Calculated properties

| compound | case | method | remark | Ru 3d5/2 chemical shift referenced to the substrate's own Ru 3d5/2 line [eV] |
|---|---|---|---|---|
| clean RuAl(110) surface | surface Ru atom (bonded to 6 Al and 4 Ru, and to C of the adsorbate; 0.1 Å above the adsorbate-free surface's top heavy atom; one of 2 alike) beside reacted Co(CO)3(NO) (split into C2CoNO3 (on Al and Ru) and CO (on Ru)), adsorption density 1.00 nm⁻² | PBEsol ΔSCF on r²SCAN+rVV10 geometries | its lab check passed, but had no case like this; other products may be lower | 0.36 |